Simulation summary

| Compound | Space group | System | Theory | Result |
|---|---|---|---|---|
| PdNi2Sn | P4/mmm | - | r2SCAN+rVV10 | near-Fermi-level density of states (DOS, window half-width ≈ 0.4 eV) 0.702 states/eV per atom |
| Nb7Mo | P4/mmm | neutral Nb vacancy (site 4 of 4), 32-atom cell | r2SCAN | near-Fermi-level density of states (DOS, window half-width ≈ 0.4 eV) 1.237 states/eV per atom |
| BaIn4Ga3 | P4/mmm | barium-site rubidium, 1 in 4 | r2SCAN | near-Fermi-level density of states (DOS, window half-width ≈ 0.4 eV) 0.293 states/eV per atom |
| Mg2RuCoSb2 | C2/c | Fe substituting for Co, 1 in 4 | BEEF-vdW | near-Fermi-level density of states (DOS, window half-width ≈ 0.4 eV) 0.598 states/eV per atom; near-EF spin polarization -6.89 %; total magnetic moment per cell 3.87 Bohr magnetons; highest spin magnetic moment among all atomic sites 2.365 Bohr magnetons |
| Hf2Ni9As | P4/mmm | Nb substituting for Hf, 1 in 8 | N12 | near-Fermi-level density of states (DOS, window half-width ≈ 0.4 eV) 0.449 states/eV per atom |
| Ca2Ag3AlSn4 | P-4m2 | neutral silver vacancy (5-fold site), 30-atom cell | HISS | near-Fermi-level density of states (DOS, window half-width ≈ 0.4 eV) 0.214 states/eV per atom |
| TiMnTe8 | P422 | - | PBEsol+SOC | near-Fermi-level density of states (DOS, window half-width ≈ 0.4 eV) 0.514 states/eV per atom; highest spin magnetic moment among all atomic sites 2.650 Bohr magnetons; highest atom-resolved orbital moment mL in absolute value 0.054 Bohr magnetons; energy relative to the composition-weighted average of TiTe4 and MnTe4 in their P4/mcc forms 9.911 meV per atom |
| Ni2HfGe2 | I4/mmm | neutral nickel vacancy, 25-atom cell | optPBE-vdW | near-Fermi-level density of states (DOS, window half-width ≈ 0.4 eV) 0.571 states/eV per atom |